First-principles data

Ta7N9(10-1) slab (C2/m) by r2SCAN → vacuum work function 3.50 eV
thortveitite-type Sc2Si2O7, Cu in an interstitial position (Cu_i) by r2SCAN, against HSE06's band edges → donor level below the CBM 1.28 eV, E_A − E_V 5.10 eV, deepest defect level measured from the nearest band edge 1.59 eV